Calculated properties

| formula | symmetry | case | method | remark | result |
|---|---|---|---|---|---|
| a-Ta2O5 surface, OH coverage 4.7 nm⁻² | - | reaction O-HfCl3* + H2O → O-HfCl2(OH)* + HCl (co-reactant's ligand exchange; following O-H* + HfCl4 → O-HfCl3* + HCl; the grafted Hf is bonded to two O and one OH of the surface), slab model with a 1.27 nm² lateral cell | transition-state theory on r2SCAN+rVV10 | this method missed its lab check on barriers; a lower path may exist; one patch of a glass that a learned potential made; other bonds change too; the barrier may be largely the molecule's release from another site; the products lie above the transition state | base-10 logarithm of the per-site rate (s⁻¹, per free site) of barrier crossing from the gas at 1 Torr and 200 °C 2.7; base-10 logarithm of the per-site rate (s⁻¹, per free site) of barrier crossing from the gas at 1 Torr and 300 °C 2.7; base-10 logarithm of the per-site rate (s⁻¹, per free site) of barrier crossing from the gas at 1 Torr and 400 °C 2.6; log10 of the rate constant in s⁻¹ from the adsorbed state at 100 °C 1.6; log10 of the rate constant in s⁻¹ from the adsorbed state at 200 °C 4.0; log10 of the rate constant in s⁻¹ from the adsorbed state at 300 °C 5.5 |
| dissociative electron attachment to gas-phase VI3 yielding VI2⁻ + I | - | - | r2SCAN-D4//ωB97X-D3(BJ) | not checked against measurements | thermochemical threshold at 0 K 0.35 eV |
| iPrOH adsorbed on hydroxylated α-Al2O3(0001), with 15.3 bridging OH per nm² | - | coverage 0.73 per nm², intact | RPBE-D3//r2SCAN+rVV10 | not checked against measurements | adsorption energy, negative when adsorption is favourable -0.76 eV |
| Au | Fm-3m | vanadium (V, which isn't a vacancy) on Au's site next to a vacancy of Au, in the lowest form on its migration path | RPBE | - | local magnetic moment on the solute atom 2.5 μ_B; defect-induced change in total magnetic moment 3.4 μ_B |
| the aqueous oxidation of the Si-H bond of SiH2(SiH3)-H (a cluster model of silicon) by H2O2 | - | 3 further explicit waters, etchant at 1 mol/L, one-step oxidation | B3LYP-D4/C-PCM | this method missed its lab check | G(top) − G(bottom) at 25 °C for the two points that set the ωB97M-V barrier 139.8 kJ/mol |
| aqueous [Ru(C2H4NO2)(H2O)4]²⁺ | - | octahedral, doublet, ligand bound by 1 O on N and 1 carbonyl O, protonated at amide N; ligand, in any protonation state: acetohydroxamate | B3LYP-D4/C-PCM with no outer waters | - | highest harmonic vibrational frequency 3793 cm-1 |
| a-InGaZnO4 surface, OH coverage 6.9 nm⁻² | - | reaction O-Ti(NMe2)3* + H2O → O-Ti(NMe2)2(OH)* + HNMe2 (co-reactant's ligand exchange; following O-H* + Ti(NMe2)4 → O-Ti(NMe2)3* + HNMe2; the grafted Ti is bonded to two O of the surface), slab model with a 1.16 nm² lateral cell | rev-vdW-DF2//r2SCAN+rVV10 | not checked against measurements; one patch of a glass that a learned potential made | precursor-state adsorption energy before reaction (negative = bound) -0.92 eV; overall reaction energy, from separated reactants to separated products -0.05 eV; reaction energy from separated reactants to separated products, best site found -0.59 eV; reaction energy to the adsorbed product state, referenced to the separated reactants, before desorption -0.48 eV; energy needed to release the adsorbed product into the gas phase 0.43 eV |
| Ge(100)-(2×1), with one OH and one H on each dimer, and every OH on the same side of the row | - | N atom (in C9H24HfN3; bonded to 2 C and Hf; one of 3 alike) of the adsorbed product of the step O-H* + Hf(NEtMe)4 → O-Hf(NEtMe)3* + HNEtMe, coverage 0.78 per nm² | r2SCAN on r2SCAN+rVV10 geometries | the product may have lower forms | ground-state QTAIM charge of N -1.30 e; Bader charge of N with the core hole (hole charge included) -1.20 e; Bader electrons gained by the adsorbate upon core-hole creation (overestimates the charge transfer) 0.14; range (max − min) of N 1s shifts over like atoms in the initial-state approximation 0.26 eV |
| cerium-doped HfO2 in the polar Pca2_1 phase, Ce on 6.25% of cation sites | - | ε_xx = ε_yy = +1% referred to the polar phase's (111) plane, this phase's own lowest-energy orientation, one SQS realization, Hf30Ce2O64 | LDA | not checked against measurements | energy relative to the polar orthorhombic Pca2_1 film 0.0 meV per formula unit |
| amorphous SiO2 with 4.1×10¹⁴ OH/cm² | - | reaction O-H* + Hf(MeCp)2Me(OMe) → O-Hf(MeCp)2(OMe)* + CH4 (Hf(MeCp)2Me(OMe) = methoxo(methyl)bis(methylcyclopentadienyl)hafnium), 1.45 nm² of surface per supercell | ωB97M-V//r2SCAN+rVV10 | not checked against measurements; one patch of a glass that a learned potential made; the gaseous product is hardly bound there; the reference surface relaxed to a lower form; the slab has a lower form | reaction energy before product desorption, relative to the separated reactants -2.81 eV |
| the gas-phase reaction AlCl2(NHiPr) → AlCl2(NH2) + propene | - | - | CCSD(T)//PBE0-D3(BJ) | not checked against measurements | one-step enthalpic barrier at 298 K 319.6 kJ/mol |
| P21/c Hf0.5Zr0.5O2 with 6.25% of the cations replaced by Y and 6.25% by Ta | - | ε_xx = ε_yy = +2% referred to the polar phase's (001) plane, this phase's own lowest-energy orientation, one SQS realization, Hf14Zr14Y2Ta2O64 | r2SCAN+rVV10 | - | average effective coordination number of Ta 6.5; average bond length of Ta 2.041 Å; average effective coordination number of O 3.4; average bond length of O 2.132 Å |
| T-phase (P42/nmc) Hf0.5Zr0.5O2 (001) film with 6 layers of metal ions and vacuum on both sides | - | Miller indices referred to a 3.6 × 3.6 × 5.2 Å cell, alternating Hf and Zr planes, 1 O replaced by NH per 26 Å² cell on each surface | r2SCAN+rVV10 | not checked against measurements | ⟨d_bond⟩ in cation layer 1 from the surface (both faces averaged) 2.074 Å; ⟨d_bond⟩ in cation layer 2 from the surface (both faces averaged) 2.121 Å; ⟨d_bond⟩ in cation layer 3 from the surface (both faces averaged) 2.135 Å |
| a-InGaZnO (In:Ga:Zn = 2:1:1) | - | O atom (bonded to 3 In and 1 Ga; 3.45 Å from the defect) at an O vacancy holding two H (charge +2; as one H on metal and a hydroxyl; the missing O was bonded to 2 In and 2 Zn; nearest metals Zn at 1.9 Å, In at 2.2 Å, In at 2.2 Å, Zn at 2.6 Å and Zn at 3.5 Å) | HSE06 on r2SCAN geometries | such values missed their lab check; a learned potential made the glass | ¹⁷O C_Q -3.26 MHz |
| gas-phase ion-pair formation e⁻ + GeH3(NEt2) → GeH3⁻ + NEt2⁺ (rearranged) + e⁻ | - | - | ωB97M-V//ωB97X-D3(BJ) | not checked against measurements | thermochemical threshold at 0 K 6.38 eV |
| gaseous Rh(PF3)2 | - | name: bis(trifluorophosphine)rhodium | ωB97M-V//ωB97X-D3(BJ) | - | Rh 4d contribution to the orbital occupied by the extra electron at the optimized anion geometry 71 %; P 3p contribution to the orbital occupied by the extra electron at the optimized anion geometry 8 %; Rh 5s contribution to the orbital occupied by the extra electron at the optimized anion geometry 8 %; P 3s contribution to the orbital occupied by the extra electron at the optimized anion geometry 7 %; root-mean-square orbital radius r_rms of the excess electron (relaxed anion) 1.5 Å |
| aqueous equilibrium [Mg(H2O)6]²⁺ + C2H4O7P2⁴⁻ ⇌ [Mg(C2H4O7P2)(H2O)4]²⁻ + 2 H2O | - | ligand, in any protonation state: 1-hydroxyethane-1,1-diphosphonate | ωB97M-V/C-PCM//B3LYP-D4 with no outer waters | the same calculation in ωB97M-V/SMD missed its lab check | log10 of the stability constant at 25 °C 39.7 |
| the gas-phase dissociative ionization e⁻ + Ir(EtCp)(CO) → Ir(EtCp) + CO⁺ + 2 e⁻ | - | - | r2SCAN-D4//ωB97X-D3(BJ) | not checked against measurements; a ground state's spin is unsure | thermochemical threshold at 0 K 17.15 eV |
| PtSi | Pnma | free-standing [010] nanowire (d = 0.86 nm), 14 atoms per unit cell, composition Pt7Si7 | r²SCAN | partly reconstructed from the ideal cut | mean relative bond-length change Δd/d_0 on relaxing the ideal bulk-truncated structure 1.3 %; maximum transverse internuclear separation d_max in the wire 7.5 Å |
| SiMe4 adsorbed on bare Ir(111) | - | not dissociated, surface concentration 0.98E14 cm-2 | vdW-DF2 | the same calculation in r2SCAN+rVV10 missed its lab check | adsorption energy, negative when adsorption is favourable -0.40 eV |
| m-HfO2 | - | H_i–Al_Hf pair, charge -2, atom: O with 1 Al at 1.94 Å and 2 Hf at 2.01 to 2.06 Å, 1.9 Å from the defect | HSE06 ΔSCF on r2SCAN geometries | such values missed their lab check | ΔE_B(O 1s) relative to the same site in the perfect lattice -0.68 eV; O 1s XPS chemical shift vs. the mean of all oxygen sites in the defect-free crystal -0.94 eV |
| reaction of adsorbed NH3 with adsorbed I to form adsorbed NH2 and adsorbed HI on the Al-terminated (110) facet of Al3Ta | - | - | harmonic transition-state theory on optB88-vdW//rev-vdW-DF2 | the same calculation in rev-vdW-DF2 missed its lab check on barriers | log10 k_b (s⁻¹ per site, unit coverages) at 300 °C 9.7 |
| sodium–zinc neutral-atom pair in isolation | - | head-on approach along the lowest potential curve found, at the stated c.m. energy | scalar-relativistic PBE0 | not checked against measurements | minimum interatomic separation R_min in a collision at 1000 eV 0.4325 Å; minimum interatomic separation R_min in a collision at 3000 eV 0.2851 Å |
| Zn at the Cu(111)/3C-SiC(111) coincidence interface with Si-terminated SiC | - | most compressed Cu site, solute density 1/0.72 nm⁻², coincidence cell 13:9, twist 13.9°, ε(SiC) = -1.4%, -1.4% | r²SCAN | not checked against measurements; an idealized interface, with no sites tried inside the SiC | segregation energy from substitutional solution in bulk copper (negative when the solute is bound) 0.02 eV |